Calculated properties

* La5AuSn2(010) surface (Pbam), film 12.8 angstroms in thickness: DFT-PBEsol electronic DOS in a window of about ±0.2 eV centered on the Fermi energy 0.888 states/eV per atom
* Rb2UO4 (I4/mmm), neutral Rb interstitial, 35-atom cell, from the pure elements: MACE-MPA-0 (machine-learned potential) formation energy 0.36 eV
* RuIr3O8 (Immm), neutral O interstitial, 24-atom cell, from the pure elements: DFT-PBEsol formation energy 3.28 eV
* Fe2P2O7 (ferrous pyrophosphate), (010) surface slab, thickness: approx. 12 Å: DFT-HSE06 (remark: doubtful) CBM depth below vacuum 2.69 eV
* CaScCuS2Te (Cmcm), neutral scandium-site vacancy, 36-atom supercell, referenced to the pure elements: DFT-r2SCAN formation energy 5.42 eV
* BaAg2SiSe2Te2(100) surface (C2), film 3.7 angstroms in thickness: DFT-HSE06 calculated E_g 2.53 eV
* In5GaF8 (I-4), neutral gallium-on-indium antisite defect (8-fold site), supercell of 28 atoms: DFT-HSE06 calculated maximum gap around the Fermi energy 3.149 eV, calculated gap between the highest occupied and lowest unoccupied levels 3.149 eV
* Ti2Rh(110) surface (I4/mmm), film 4.3 angstroms in thickness: r²SCAN+D3(BJ)-ATM surface energy γ 2.46 J/m2
* rocksalt magnesium selenide, hafnium replacing magnesium, 1 out of 16: WC (remark: doubtful: it includes the strain energy of another functional's geometry) substitution energy 2.31 eV
* Sc6Ge2PTe3 (C2/m), neutral tellurium-site vacancy (site 1 of 2), supercell of 36 atoms: DFT-PBEsol electronic DOS in a window of about ±0.4 eV centered on the Fermi energy 0.373 states/eV per atom
* Y2RuIr3Ga4 (P-4m2), neutral gallium-site vacancy (site 2 of 3), 30-atom supercell, referenced to the pure elements: DFT-HSE06 (remark: doubtful: it includes the strain energy of another functional's geometry) formation energy 1.61 eV
* perovskite cadmium metastannate(100) surface, film 5.6 angstroms in thickness: DFT (LDA) E_vac − E_VBM 6.40 eV